{"formula": "Al₃InAs₄", "sg": "P4̄3m", "case": "Li_{Al}, ordered phase of the alloy, optimal growth conditions for incorporation, chemical potentials of -1.14 eV (Li) and -1.23 eV (Al) relative to their elemental references", "xc": "r²SCAN with HSE06 band edges", "remark": "not checked against measurements", "energy of formation for net charge +2 with the electron chemical potential at the VBM [eV]": 2.34, "energy of formation for net charge 0 with the electron chemical potential at the VBM [eV]": 2.19, "energy of formation for net charge -2 with the electron chemical potential at the VBM [eV]": 3.10, "formation energy for E_F in the middle of the band gap [eV]": 0.95}
{"formula": "Al4Sb3As", "sg": "P-43m", "case": "interstitial Li, an ordered alloy, in the growth that favours it most, with chemical potentials relative to the elements of -0.85 eV for Li", "xc": "r²SCAN+rVV10 with HSE06 band edges + a hydrogenic model with r²SCAN's band mass", "remark": "a lower state may be missing; not checked against measurements", "energy of formation for net charge 0 with the electron chemical potential at the VBM [eV]": 0.85}
{"formula": "Al₇ScN₈", "sg": "Cm", "case": "Wᵢ, ordered structure, atoms exchanged with the bulk elements", "xc": "HSE06", "remark": "a lower state may be missing; a hybrid suits this metal reservoir poorly; not checked against measurements", "energy of formation for net charge -2 with the electron chemical potential at the VBM [eV]": 19.35}
{"formula": "Zn₇MgSe₈", "sg": "F4̄3m", "case": "Hf_{Zn}, chemically ordered alloy, 4b position with a first shell of 4 Se at a mean radius of 2.47 Å, growth most favourable to this defect, μ − μ_element = -1.25 eV for Hf and 0 eV for Zn", "xc": "r²SCAN with HSE06 band edges", "remark": "a lower state may be missing; not checked against measurements", "energy of formation for net charge +2 with the electron chemical potential at the VBM [eV]": -1.31, "formation energy for E_F in the middle of the band gap [eV]": 1.19}
{"formula": "AlGaSb₂", "sg": "P4̄m2", "case": "Ptᵢ, ordered alloy, under the most favorable growth conditions for the defect, Δμ_Pt = -1.91 eV relative to the elemental phase", "xc": "r²SCAN+rVV10 with HSE06 band edges", "remark": "a lower state may be missing; the defect may not keep this charge in a larger cell; not checked against measurements", "energy of formation for net charge +3 with the electron chemical potential at the VBM [eV]": 3.53, "energy of formation for net charge +2 with the electron chemical potential at the VBM [eV]": 3.13}
{"formula": "Ge₄SeS₃", "sg": "P1̄", "case": "Cl_{S}, ordered alloy, Wyckoff position 2i, coordinated by 3 Ge at a mean distance of 2.44 Å, growth conditions minimizing its formation energy, μ_Cl = -1.44 eV and μ_S = -0.6 eV referenced to the elemental phases", "xc": "r²SCAN+rVV10 with HSE06 band edges", "remark": "not checked against measurements", "energy of formation for net charge +1 with the electron chemical potential at the VBM [eV]": 0.04, "energy of formation for net charge -1 with the electron chemical potential at the VBM [eV]": 2.66, "formation energy for E_F in the middle of the band gap [eV]": 0.85}
{"formula": "tetragonal barium metatitanate", "sg": "P4mm", "case": "Ru_{Ba}, Δμ_i = 0 for all elements, relative to the elemental phases", "xc": "HSE06", "remark": "the perfect host is probably unstable at 0 K; a hybrid suits this metal reservoir poorly; not checked against measurements", "energy of formation for net charge +4 with the electron chemical potential at the VBM [eV]": 0.48}
{"formula": "ZnTe", "sg": "F-43m", "case": "interstitial Mn, in the growth that favours it most, with chemical potentials relative to the elements of -0.28 eV for Mn", "xc": "r²SCAN+rVV10 with HSE06 band edges", "remark": "a lower state may be missing; the guest may have taken a host atom's site; not checked against measurements", "energy of formation for net charge +1 with the electron chemical potential at the VBM [eV]": 0.76, "energy of formation for net charge 0 with the electron chemical potential at the VBM [eV]": 2.17, "formation energy for E_F in the middle of the band gap [eV]": 1.93}
{"formula": "Al₇BN₈", "sg": "Cm", "case": "Y_{Al}, chemically ordered alloy, 4b position with a first shell of 4 N at a mean radius of 1.90 Å, growth most favourable to this defect, μ − μ_element = -1.6 eV for Y and -0.94 eV for Al", "xc": "r²SCAN with HSE06 band edges", "remark": "the host itself is unstable; the chemical potentials are unsure; not converged with the cell's size; not checked against measurements", "energy of formation for net charge 0 with the electron chemical potential at the VBM [eV]": 1.90, "formation energy for E_F in the middle of the band gap [eV]": 1.90}
{"formula": "Ge4Se3S", "sg": "P-1", "case": "Si on Se's site, an ordered alloy, on the 2i site with 3 Ge neighbours at a mean 2.57 Å, in the growth that favours it most, with chemical potentials relative to the elements of -1.06 eV for Si and -0.48 eV for Se", "xc": "r²SCAN+rVV10 with HSE06 band edges", "remark": "not checked against measurements", "energy of formation for net charge -2 with the electron chemical potential at the VBM [eV]": 4.25, "formation energy for E_F in the middle of the band gap [eV]": 2.80}
{"formula": "AlGa₃P₄", "sg": "P4̄3m", "case": "Ge_{Al}, ordered phase of the alloy, optimal growth conditions for incorporation, chemical potentials of 0 eV (Ge) and -1.45 eV (Al) relative to their elemental references", "xc": "r²SCAN with HSE06 band edges + a hydrogenic model with r²SCAN's band mass", "remark": "not checked against measurements", "energy of formation for net charge 0 with the electron chemical potential at the VBM [eV]": 1.27}
{"formula": "HfZrO4", "sg": "P21", "case": "interstitial Cr, an ordered alloy, in the growth that favours it most, with chemical potentials relative to the elements of 0 eV for Cr", "xc": "r²SCAN with HSE06 band edges", "remark": "a lower state may be missing; an unsure finite-size correction; not checked against measurements", "energy of formation for net charge +5 with the electron chemical potential at the VBM [eV]": -8.78, "energy of formation for net charge +4 with the electron chemical potential at the VBM [eV]": -8.05}